crystal  space group  method  remark  result
tetragonal Ca2MgNBi  P4/mmm  LDA  -  elastic tensor component C44 68.18 GPa; VRH Poisson's ratio 0.183; longitudinal sound velocity vl (polycrystalline) 5.187 km s⁻¹; S-wave velocity of the polycrystalline material 3.231 km s⁻¹; Debye temperature (elastic) 389.9 K
tetragonal CuK4CsO2S  P4/mmm  r²SCAN  doubtful  hole effective mass mh* harmonically averaged over directions 3.838 m0